First-principles data

An O atom (bonded to 3 In; to 4 In without the defect; 2.58 Å from the defect) at an O vacancy holding one H (charge +1; as H on metal; the missing O was bonded to 2 In and 1 Zn; nearest metals Zn at 1.9 Å, In at 2.2 Å, In at 2.6 Å, Zn at 2.7 Å and In at 3.3 Å) in a-In-Zn-O (cation ratio In:Zn = 5:1) was studied in LAK on r2SCAN geometries (remark: such values missed their lab check; a learned potential made the glass; includes a lasting rearrangement of the glass), where its ¹⁷O quadrupole coupling C_Q (eQV_zz/h) equals 5.07 MHz.
Within LAK on r2SCAN geometries, an O atom (bonded to 3 Ga and 1 Zn; 2.77 Å from the defect) at an O vacancy with one H 2.0 Å away (charge -1; as H on metal; the missing O was bonded to 1 In and 2 Ga; the metals nearest to the vacant site are Ga at 1.5 Å, In at 1.6 Å, Ga at 2.3 Å, Ga at 3.3 Å and Zn at 3.6 Å) in amorphous In-Ga-Zn oxide (In:Ga:Zn = 1:4:1) (remark: such values missed their lab check; a learned potential made the glass; metals trap two of the electrons, and in HSE06 such forms are almost never as stable as charge +1) is found to have a ¹⁷O quadrupole coupling C_Q (eQV_zz/h) of -3.24 MHz.
Within r²SCAN, an O atom (bonded to 1 In and 3 Zn at 2.01 to 2.17 Å) in amorphous In-Zn oxide (In:Zn = 1:2) (defect-free, quenched sample 6) (remark: such values missed their lab check; a learned potential made the glass) is found to have a ¹⁷O quadrupole coupling C_Q (eQV_zz/h) of -1.05 MHz and an electric field gradient asymmetry parameter of 0.49.
Within LAK on r2SCAN geometries, an O atom (bonded to 2 In, 1 Ga and 1 Zn; 3.13 Å from the defect) at an O vacancy holding two H (charge 0; as two H on metals; the missing O was bonded to 1 In and 2 Ga; nearest metals Ga at 2.0 Å, Ga at 2.2 Å, In at 2.7 Å, In at 3.4 Å and In at 3.6 Å) in amorphous In-Ga-Zn oxide (In:Ga:Zn = 3:1:1) (remark: such values missed their lab check; a learned potential made the glass) is found to have a ¹⁷O quadrupole coupling C_Q (eQV_zz/h) of 2.46 MHz.
Within r²SCAN, an O atom (bonded to 2 Ga and 1 Zn at 1.81 to 1.97 Å) in amorphous mixed oxide of indium, gallium and zinc in the atomic proportions 1:3:6 (sample 7, generated by quenching, no defect introduced) (remark: such values missed their lab check; a learned potential made the glass) is found to have a ¹⁷O quadrupole coupling C_Q (eQV_zz/h) of 4.64 MHz and an electric field gradient asymmetry parameter of 0.59.
An O atom (bonded to 2 Ga and 1 Zn; 3.18 Å from the defect) at interstitial H (charge +1; as a hydroxyl; nearest metals Ga at 2.4 Å, Ga at 2.5 Å, Ga at 2.7 Å, Ga at 3.1 Å and Ga at 3.4 Å) in a-Ga-Zn-O (cation ratio Ga:Zn = 5:1) was studied in LAK on r2SCAN geometries (remark: such values missed their lab check; a learned potential made the glass; includes a lasting rearrangement of the glass), where its ¹⁷O quadrupole coupling C_Q (eQV_zz/h) equals 5.49 MHz.
An O atom (bonded to 1 In and 3 Zn; 3.20 Å from the defect) at interstitial H (charge +1; as a hydroxyl; nearest metals In at 2.5 Å, Zn at 2.5 Å, Zn at 2.6 Å, Zn at 2.8 Å and Zn at 2.8 Å) in a-In-Zn-O (cation ratio In:Zn = 1:5) was studied in HSE06 on r2SCAN geometries (remark: such values missed their lab check; a learned potential made the glass; includes a lasting rearrangement of the glass; the sign means little, as η is near 1), where its ¹⁷O quadrupole coupling C_Q (eQV_zz/h) equals -3.47 MHz.
Within LAK on r2SCAN geometries, an O atom (bonded to 3 In and 1 Zn; 2.74 Å from the defect) at an O vacancy holding two H (charge 0; as two H on metals; the missing O was bonded to 3 In and 1 Zn; nearest metals In at 2.0 Å, In at 2.1 Å, In at 2.4 Å, Zn at 2.7 Å and In at 3.3 Å) in amorphous In-Zn oxide (In:Zn = 2:1) (remark: such values missed their lab check; a learned potential made the glass) is found to have a ¹⁷O quadrupole coupling C_Q (eQV_zz/h) of 1.92 MHz.
An O atom (bonded to 2 In and 1 Ga; 2.56 Å from the defect) at an O vacancy with one H 4.4 Å away (charge +1; as H on metal; the missing O was bonded to 1 In and 2 Ga; the metals nearest to the vacant site are Ga at 2.1 Å, Ga at 2.5 Å, In at 2.7 Å, In at 3.1 Å and Ga at 3.2 Å) in a-In-Ga-O (cation ratio In:Ga = 2:1) was studied in HSE06 on r2SCAN geometries (remark: such values missed their lab check; a learned potential made the glass), where its ¹⁷O quadrupole coupling C_Q (eQV_zz/h) equals 4.98 MHz.
Within r²SCAN, an O atom (bonded to 4 In; 3.20 Å from the defect) at an O vacancy (charge +2; the missing O was bonded to 4 In; nearest metals In at 2.3 Å, In at 2.5 Å, In at 2.6 Å, In at 2.9 Å and In at 3.2 Å) in amorphous mixed oxide of indium, gallium and zinc in the atomic proportions 3:2:1 (remark: such values missed their lab check; a learned potential made the glass) is found to have a ¹⁷O quadrupole coupling C_Q (eQV_zz/h) of -2.71 MHz and an electric field gradient asymmetry parameter of 0.83.
Within HSE06 on r2SCAN geometries, an O atom (bonded to 3 Ga at 1.85 to 1.92 Å) (the lower in coupling of 2 such) in amorphous Ga2O3 (defect-free, quenched sample 6) (remark: such values missed their lab check; a learned potential made the glass) is found to have a ¹⁷O quadrupole coupling C_Q (eQV_zz/h) of 5.66 MHz.
An O atom (bonded to 2 In and 1 Ga at 1.83 to 2.16 Å) in amorphous In-Ga oxide (In:Ga = 1:1) (defect-free, quenched sample 8) was studied in HSE06 on r2SCAN geometries (remark: such values missed their lab check; a learned potential made the glass), where its ¹⁷O quadrupole coupling C_Q (eQV_zz/h) equals 4.68 MHz.
An O atom (bonded to 2 Ga and 1 Zn; 3.91 Å from the defect) at interstitial H (charge -1; as a hydroxyl; nearest metals Ga at 2.5 Å, Zn at 2.5 Å, Zn at 2.6 Å, Ga at 2.7 Å and In at 2.9 Å) in amorphous In-Ga-Zn oxide (In:Ga:Zn = 1:3:2) was studied in HSE06 on r2SCAN geometries (remark: such values missed their lab check; a learned potential made the glass; metals trap two of the electrons, and in HSE06 such forms are almost never as stable as charge +1; includes a lasting rearrangement of the glass), where its ¹⁷O quadrupole coupling C_Q (eQV_zz/h) equals 4.68 MHz.
An O atom (bonded to 1 In, 3 Ga and 1 Zn at 1.95 to 2.34 Å) in amorphous mixed oxide of indium, gallium and zinc in the atomic proportions 2:3:1 (sample 3, generated by quenching, no defect introduced) was studied in HSE06 on r2SCAN geometries (remark: such values missed their lab check; a learned potential made the glass), where its ¹⁷O quadrupole coupling C_Q (eQV_zz/h) equals 2.43 MHz.
Within r²SCAN, an O atom (bonded to 1 In, 2 Ga and 1 Zn; to 1 In and 2 Ga without the defect; 3.61 Å from the defect) at interstitial H (charge +1; as a hydroxyl; nearest metals Zn at 2.4 Å, Ga at 2.4 Å, In at 2.4 Å, Zn at 2.6 Å and In at 2.7 Å) in amorphous mixed oxide of indium, gallium and zinc in the atomic proportions 2:1:3 (remark: such values missed their lab check; a learned potential made the glass; includes a lasting rearrangement of the glass; the sign means little, as η is near 1) is found to have a ¹⁷O quadrupole coupling C_Q (eQV_zz/h) of -2.32 MHz and an electric field gradient asymmetry parameter of 0.93.
Within r²SCAN, an O atom (bonded to 2 In and 1 Ga; 3.95 Å from the defect) at an O vacancy (charge 0; the missing O was bonded to 1 In and 2 Ga; nearest metals Ga at 1.4 Å, In at 1.7 Å, Ga at 2.6 Å, Ga at 3.5 Å and Ga at 3.5 Å) in a-In-Ga-O (cation ratio In:Ga = 1:5) (remark: such values missed their lab check; a learned potential made the glass; includes a lasting rearrangement of the glass) is found to have a ¹⁷O quadrupole coupling C_Q (eQV_zz/h) of 5.25 MHz and an electric field gradient asymmetry parameter of 0.31.